First-principles data

r2SCAN run on interstitial F at the coincidence interface of Si-terminated CoSi2(111) with β-Si3N4(0001), most stable interstitial site, one solute atom per 0.49 nm², matched at 4:1 surface cells, rotated by 0°, Si3N4 strained by -1.2% and -1.2% (remark: not checked against measurements; an idealized interface, with no sites tried inside the Si3N4; depends on the coverage, as the cell is narrow) finished: segregation energy from its most stable form, which pushes one Co off its site into an interstice, in bulk CoSi2 (negative if bound) = -1.81 eV